Calculated properties

| Formula | Space group | Case | Functional | Remark | Result |
|---|---|---|---|---|---|
| alpha-cristobalite SiO2 (101) surface, single silanol coverage 4.9 /nm² | - | reaction O-Cu(dmap)* + H2 → O-CuH* + Hdmap (co-reactant's ligand exchange; following O-H* + Cu(dmap)2 → O-Cu(dmap)* + Hdmap; the grafted Cu is bonded to one O and one OH of the surface; dmap = 1-dimethylamino-2-propoxo), 1.63 nm² cell | ωB97M-V//r2SCAN+rVV10 with a CCSD(T) cluster correction | r2SCAN+rVV10 missed its lab check on barriers; the reference surface relaxed to a lower form | Ea (relative to the adsorbed state) 1.38 eV; relative energy of the transition state (zero = separated reactants) 1.32 eV |
| an O vacancy with added N near the interface of amorphous HfO2 on amorphous InGaZn4O7 | - | 0.9 Å into the amorphous InGaZn4O7 from interface 2 | DFT-HSE06 | one site in one model | net spin polarization N↑ − N↓ in charge state +5 0.00 Bohr magnetons; shortest bond length of the N atom, to O, charge state +5 1.230 Å; IAO charge of the N atom, charge state +5 0.28 e |
| gaseous Ni(CO)2(SMe2) | - | name: dicarbonyl(dimethyl sulfide)nickel | binary-encounter-Bethe (BEB) theory on Hartree-Fock orbitals with an ωB97M-V threshold | not checked against measurements; its ionization threshold is unsure | electron-impact ionisation rate coefficient for Maxwellian electrons at kT = 2 eV 4.9e-16 m³/s |
| ZnTe | F-43m | cleavage on the (111) plane, cut between atomic planes 2.65 Å apart, with Zn outermost on one side and Te on the other | DFT-r2SCAN | - | areal density of broken bonds 6.2 per nm²; P-wave modulus perpendicular to the plane 95 GPa |
| gaseous IrO2H2 | - | name: dihydridodioxoiridium | binary-encounter-Bethe (BEB) theory on G0W0 levels//ωB97X-D3(BJ) | not checked against measurements | peak total electron-impact ionisation cross-section 9.18 Å²; electron energy E_max at peak ionization cross section 88 eV |
| alpha-Ge | - | pair made of a substitutional bismuth dopant and a substitutional carbon dopant, at the measured lattice, charge -1 | DFT-r2SCAN | - | mean QTAIM charge q(Ge) of 2 atoms 4.7 Å from the centre of the defect -0.01 e; Bader charge of one Ge atom 4.9 Å from the defect center -0.02 e; Bader charge of one Ge atom 5.4 Å from the defect center -0.01 e |
| Sc at the coincidence interface of Cu(111) with bcc Ta(110) | - | substituting on the most compressed Cu site, one solute atom per 0.78 nm², matched at 14:10 surface cells, rotated by 10.2°, Ta strained by 3.1% and -2.7% | DFT-r2SCAN | not checked against measurements; an idealized interface, with no sites tried inside the Ta | solute segregation energy, referenced to a substitutional site in bulk Cu (negative values favour segregation) 0.11 eV |
| tetragonal GeO2 | - | iron atom occupying a germanium lattice site, net spin 4 μB at charge 0 and 5 μB at charge -1, in a metastable form at charge 0 | HISS | this method missed its lab check | (0/-1) defect level above the top of the valence band 1.17 eV; (0/-1) defect level below the bottom of the conduction band 3.87 eV |